First-principles data

compound; space group; system; functional; remark; result
RbScS2O8; P-3; neutral H interstitial, 36-atom cell; PBEsol+SOC; -; "net magnetic moment of the simulation cell (spin only) 1 Bohr magnetons; highest atom-resolved orbital moment mL in absolute value 0.000 Bohr magnetons"
tetragonal ZnAl₂Se₄; P4̄2m; Cu replacing Zn, substitution level 1/8; DFT-r2SCAN; -; "net magnetic moment of the simulation cell (spin only) 1 Bohr magnetons; highest spin magnetic moment among all atomic sites 0.278 Bohr magnetons"
zinc-blende GaN; F-43m; Br substituting for N, 1 in 16; OFR2; doubtful: the moment doesn't fit the electron count, so bands are partly filled on this k-mesh; "net magnetic moment of the simulation cell (spin only) 0.518 Bohr magnetons; highest spin magnetic moment among all atomic sites 0.022 Bohr magnetons"
rhombohedral NaN₃; R3̄m; C replacing N (4-fold site), substitution level 1/39; r²SCAN+D3(BJ)-ATM; -; "net magnetic moment of the simulation cell (spin only) 1 Bohr magnetons; highest spin magnetic moment among all atomic sites 0.277 Bohr magnetons"
4H-ZnS; -; C replacing S (site 1 of 2), substitution level 1/16; B3PW91; doubtful; net magnetic moment of the simulation cell (spin only) 2 Bohr magnetons
tetragonal MgTi; P4/nmm; Mn replacing Mg, substitution level 1/18; DFT-HSE06; doubtful; net magnetic moment of the simulation cell (spin only) 2.434 Bohr magnetons
rhombohedral MgZn₂WO₆; R3; Cu replacing Zn (3-fold site), substitution level 1/8; optB86b-vdW; -; "net magnetic moment of the simulation cell (spin only) 1.002 Bohr magnetons; highest spin magnetic moment among all atomic sites 0.589 Bohr magnetons"
rhombohedral Ga₄BP₅; R3m; neutral vacant B site, 40-atom simulation cell; TM; doubtful: the moment doesn't fit the electron count, so bands are partly filled on this k-mesh; "net magnetic moment of the simulation cell (spin only) 0.556 Bohr magnetons; highest spin magnetic moment among all atomic sites 0.063 Bohr magnetons"